HfSnO4 [P21/c], (010) surface, 9.6 Å film; GGA-PBE; ionization energy 7.82 eV